DFT results

one N atom replacing one O atom in a-InGaZnO$_{4}$, at an O site originally bonded to Ga at 1.92 Å, Zn at 1.94 Å, Zn at 1.99 Å, Zn at 2.06 Å by HSE (remark: a learned potential made the glass; not checked against measurements, and a related check on crystals missed; a single hole may be bound too weakly; one site in one model) => effective correlation energy U -0.35 eV
Zr$_{5}$AgIn$_{3}$ (space group P6$_{3}$/mcm), r2SCAN structure by r2SCAN + SOC => product ρλ of resistivity and mean free path (constant mean free path, along a) 31.9 ×10⁻¹⁶ Ω m², product ρλ of resistivity and mean free path (constant mean free path, along c) 9.92 ×10⁻¹⁶ Ω m², product ρλ of resistivity and mean free path (constant mean free path, from the conductivity's mean over directions) 18.4 ×10⁻¹⁶ Ω m²